Simulation summary

Calculations on Hg8 Ni1 Te12 Zn3 (P1, no. 1) with HSE yield a calculated bandgap energy of 0.74 eV. With r²SCANh, we obtain for Al3 Ga12 P16 Y1 (I-43m, no. 217) an E_form of -0.60 eV per atom. Calculations on the (010) facet of wurtzite-derived beryllium silicon nitride with band alignment in G0W0 (on r²SCAN's bands) yield an ionization energy (G0W0) of 8.45 eV and a depth of the G0W0 conduction band minimum below the vacuum level at the most stable surface of 1.04 eV. Calculations on Pd5 Te1 (C2/m, no. 12) with RPBE yield an E_ads(H) from RPBE of -0.39 eV, an OOH adsorption energy (RPBE) of 4.037 eV and a relative adsorption energy E_ad(H) − E_ad(OOH) at the RPBE level of -4.43 eV.